First-principles data

AgSnH₂F₈ (P-1, triclinic)
functional: r2SCAN+rVV10
effective valence band density of states (300 K): 1.5e+21 per cm³
splitting between the top valence band and the next same-spin band: 0.18 eV

ordered Mg₀.₅Hg₀.₅Se (Pna2₁, orthorhombic)
functional: r2SCAN+rVV10
formation energy from the elements: -0.83 eV/atom